Calculated properties

r2SCAN with semicore states predicts that the 24 Zn atoms in amorphous InGaZnO4 (pristine, quenched model 7) (remark: such values missed their lab check; a learned potential made the glass) has an all-site mean magnitude of C_Q (eQV_zz/h) for ⁶⁷Zn of 21.8 MHz, a mean absolute ⁶⁷Zn quadrupolar coupling constant C_Q over the 17 sites coordinated by 4 O atoms of 22.5 MHz and a mean absolute ⁶⁷Zn quadrupolar coupling constant C_Q over the 5 sites coordinated by 5 O atoms of 20.3 MHz. ωB97M-V//ωB97X-D3(BJ) gives gaseous Nb(NH2)3⁺ (cation of: triamidoniobium) a lowest-energy spin multiplicity of 2. RPBE//rev-vdW-DF2 predicts that cleavage of SiFN(CH3)2* into N(CH3)2* and SiF* on PtSi(011) terminated by Si (axis convention b < a < c) has an activation barrier relative to the adsorbed reactant of 0.43 eV. r2SCAN+rVV10 predicts that B in place of Al paired with Sc in place of Al at the 180° domain wall on (11-20) in wurtzite AlN (the armchair inversion boundary, charge 0, defect at (0.333, 0.667, 0) and (-0.667, -0.333, 0) of the non-polar parent's cell, one defect per 107 Å² of wall) has a shortest bond length of B at its most favourable position at the domain wall of 1.61 Å, a net atomic charge of B from Bader analysis, most stable site at the DW of 2.21 e, a shortest bond length of Sc at its most favourable position at the domain wall of 2.03 Å, a net atomic charge of Sc from Bader analysis, most stable site at the DW of 1.88 e, a distance from B to its nearest bonded neighbor in the preferred domain of 1.62 Å and a net Bader charge of B in the lower-energy domain of 2.19 e.